Computed values

r²SCAN+rVV10 gives the etch step (*O)3Si(CH3) + HF(g) + H2O(g) → (*O)2SiF(CH3) + *OH + H2O(g) (HF breaking the Si-O back bond, with H2O as the proton's relay) on α-cristobalite SiO2(101) with 4.9 single silanols per nm² (1.63 nm² cell) (remark: not checked against measurements) a pre-reaction coadsorption energy of the two molecules (negative values indicate binding) of -1.42 eV, a reaction energy from separated reactants to separated products of 0.53 eV, a ΔE_rxn (separated reactants → separated products, best site found) of -0.48 eV and an energy of the adsorbed products relative to the separated reactants of 0.12 eV. ωB97M-V//r²SCAN+rVV10 with a CCSD(T) cluster correction gives the etch step (*Si)GeF3 + HF(g) + H2O(g) → *SiH + GeF4(g) + H2O(g) (HF breaking the last Ge-Si back bond, with H2O as the proton's relay) on Si(111) capped by a monolayer of H, one on each topmost Si (1.15 nm² slab cell) (remark: not checked against measurements) a ΔE_co-ads of the two molecules prior to reaction (negative means binding) of -0.86 eV, a reaction energy from the separated reactants to the separated products of 0.29 eV, a reaction energy before product desorption, relative to the separated reactants of -0.29 eV and an E_des,total (both gaseous products) of 0.58 eV.